Computed values

low-density non-crystalline InGaZnO4 (mass density 5.24 g/cm³), Ga atom (bonded to 4 O; 3.66 Å from the defect) at interstitial H (charge -1; as a hydroxyl; nearest metals Zn at 2.5 Å, Zn at 2.6 Å, In at 2.8 Å, Ga at 2.9 Å and Zn at 3.1 Å) | r2SCAN meta-GGA (remark: such values missed their lab check; a learned potential made the glass; the structure isn't a minimum in HSE06; metals trap two of the electrons, and in HSE06 such forms are almost never as stable as charge +1) | quadrupole coupling C_Q of ⁷¹Ga: 21.4 MHz | field-gradient asymmetry η: 0.70